Computed values

compound  space group  case  method  remark  result  measured
NaInS2  Pna2_1  -  HSE06  -  calculated band gap 3.17 eV  NaInS2 (R-3m): band gap = 2.3 eV
GeSb4Se7  P-3m1  -  r2SCAN+D4  -  density 5.81 g/cm3; E_hull (compound itself excluded from the hull) 28 meV/atom  -
In8SbAs7  F-43m  -  r2SCAN  -  bulk elastic modulus 55 GPa  -
chalcopyrite lithium indium ditelluride  I-42d  -  r2SCAN  -  minimum anti-site pair energy 0.93 eV  -
Sr3P3N7  P2/c  -  r2SCAN  -  formation enthalpy -1.17 eV/atom  -
Ca(SeCN)2  C2/c  gap: HSE06, wavelength: 589, thickness: 500  r2SCAN with independent particles and HSE06's gap, at long wavelengths  -  n(0) (IPA) 2.03; long-wavelength birefringence in the independent-particle approximation 0.515  -
A15 V3Au  Pm-3n  -  r2SCAN  -  minimum anti-site pair energy 0.50 eV  -
Ba2BiIrO6  R-3  -  r2SCAN  -  maximum magnetic moment on an individual atom 0.85 μB; net magnetization 0.00 T; min(E_non-FM) − E_FM -3 meV per magnetic atom  -
Mg6NiO8  Fm-3m  (2 1 0) surface plane, nonmagnetic calculation  r2SCAN+U  may be polar  γ_surf 1.92 J/m^2  -
Fe17Ni12  I-43m  (2 1 1) surface plane  r2SCAN  -  γ_surf 2.30 J/m^2  -
Mg3Ga2Se6  P1  neutral vacancy on the Mg sublattice (V(Mg)), Mg-rich limit  r2SCAN+rVV10  -  defect formation enthalpy ΔH_f 3.84 eV  -
Ba4In2Te2S5  P4/mbm  -  r2SCAN+rVV10  -  modulus of rigidity 22 GPa; E 55 GPa  -